We ran transition-state theory on r²SCAN+rVV10 on the reaction SiMe3(NMe2) → SiC4H12N* + CH3* (SiMe3(NMe2) = (dimethylamino)trimethylsilane) on clean, unfunctionalized surface of amorphous Al2O3 (lateral cell area 1.11 nm², under 10 Pa of gas) (remark: this method missed its lab check on sticking probabilities; one patch of a glass that a learned potential made; with estimated vibrations) and found that its log10 of the net rate per site in s⁻¹, ignoring competing reactions (150 °C) is 0.9, its log10 of the net rate per site in s⁻¹, ignoring competing reactions (250 °C) is 3.0, its log10 of the net rate per site in s⁻¹, ignoring competing reactions (350 °C) is 3.8 and its log10 of the net rate per site in s⁻¹, ignoring competing reactions (450 °C) is 3.0. When the reaction O-H* + Ru(EtCp)(NC4H4) → O-Ru(EtCp)* + pyrrole (Ru(EtCp)(NC4H4) = (ethylcyclopentadienyl)(pyrrolyl)ruthenium) at a full inhibitor layer of bis(dimethylamino)dimethylsilane (bound by SiMe2(NMe2)2 + H* → SiC4H12N* + C2H7N; 0.7 per nm²) on methylated amorphous SiO2 with 2.8 Si-CH3/nm² and 1.4 OH/nm² (model of SiOCH) (lateral cell area 1.45 nm², under 10 Pa of gas) is calculated with transition-state theory on ωB97M-V//r²SCAN+rVV10 (remark: not checked against measurements; from a constrained structure, not a true saddle; one patch of a glass that a learned potential made; the slab may have a lower form; the true top may be higher; with estimated vibrations), the Arrhenius activation energy of the reaction from the adsorbed state (250 °C) is 1.23 eV, the log10 of the rate constant of the reaction from the adsorbed state in s⁻¹ (250 °C) is 0.0 and the log10 of the reaction probability per collision (250 °C) is -13.9.